Task: estimate the GGA-PBE result for the (111) surface of NaTl-type LiZn (space group Fd-3m) (7.1 Å film).
Answer: avg. NN distance rNN 2.577 Å, extent of the slab's atomic coordinates along the surface normal 6.401 Å and shortest interatomic distance d_min 2.547 Å

Task: estimate the GGA-PBEsol result for monoclinic HfO₂ (010) (space group P2₁/c, monoclinic) (10.3 Å thick layer).
Answer: avg. NN distance rNN 2.031 Å, extent of the slab's atomic coordinates along the surface normal 9.361 Å and shortest interatomic distance d_min 1.918 Å

Task: estimate the GGA-PBEsol result for 2H-SeZn (112̄0) (6.0 Å thick layer).
Answer: avg. NN distance rNN 2.391 Å, extent of the slab's atomic coordinates along the surface normal 4.272 Å and shortest interatomic distance d_min 2.368 Å

Q: What does r²SCAN+D3(BJ) give for a 2D form of tungstenite (S₂W) (space group P6₃/mmc, hexagonal) (1-layer)?
A: The avg. NN distance rNN is 2.407 Å, the distance between the outermost atomic planes is 3.124 Å and the lattice parameter a is 3.172 Å.